Simulation summary

We ran r2SCAN+rVV10 on CsFeSbBr6 (space group P-1) (anion: Br) and found that its ΔE_hydrolysis (to HBr) is 0.37 eV per H₂O. We ran r2SCAN+rVV10 on tetragonal MnBi (space group P4/nmm) and found that its crystal density is 7.71 g/cc, its formation energy ΔEcp relative to the most competing phases is 280 meV atom⁻¹, its cohesive energy is 2.77 eV/atom and its total density of states (TDOS) at EF is 0.32 per eV per atom. When MnBi (NiAs type, P63/mmc) is measured, the density is 9040 kg/m³.